Simulation summary

Crystal & Space group & System & Method & Remark & Result \\
\hline
Si-I & - & substitutional Y, lowest-energy configuration for each charge state & DFT-HSE06 & - & defect relaxation volume in charge state +1 at E$_{F}$ = E$_{VBM}$ 10.7 Å3; relaxation volume (charge state +1, electron reservoir at the CBM) 7.8 Å3; lowest (most negative or least positive) strain derivative of the formation energy among defect orientations, (001) biaxial tension, charge state +1, Fermi level at the valence band maximum -150 meV/%; max. slope of formation energy vs. (001) biaxial tensile strain across orientational variants of the defect, q = +1, E$_{F}$ = VBM -48 meV/%; minimum ∂E$_{form}$/∂ε over orientations, uniaxial tension along [110] with lateral relaxation, charge state +1, Fermi level at E$_{v}$ -96 meV/%; strain coefficient of the formation energy (tension positive) for uniaxial loading along [110] with free lateral relaxation, most positive over orientations, charge +1, Fermi level at E$_{V}$ -23 meV/% \\
m-HfO$_{2}$ & - & Tc dopant on a Hf site, lowest-energy configuration for each charge state & DFT-HSE06 & not checked against measurements & relaxation volume in charge state 0 -1.5 Å3 \\
m-ZrO$_{2}$ & - & complex of an Al dopant on a Zr site and a vacant O site, lowest-energy configuration for each charge state & DFT-HSE06 & not checked against measurements & defect relaxation volume in charge state +1 at E$_{F}$ = E$_{VBM}$ -3.6 Å3; relaxation volume (charge state +1, electron reservoir at the CBM) -4.2 Å3; rate of change of the formation energy with equibiaxial tensile strain in (001), charge +1, Fermi level at the top of the valence band 168 meV/%; strain coefficient of the formation energy for uniaxial stress along [100], tension positive, charge state q = +1, E$_{F}$ = VBM 43 meV/% \\
4H-SiC & #186 & Cd dopant on a Si site, lowest-energy configuration for each charge state & DD-r²SCAN & not checked against measurements & defect relaxation volume in charge state -2 at E$_{F}$ = E$_{VBM}$ 11.8 Å3; relaxation volume (charge state -2, electron reservoir at the CBM) 10.9 Å3; rate of change of the formation energy with equibiaxial tensile strain in (001), charge -2, Fermi level at the top of the valence band -245 meV/%; strain coefficient of the formation energy for uniaxial stress along [100], tension positive, charge state q = -2, E$_{F}$ = VBM -98 meV/% \\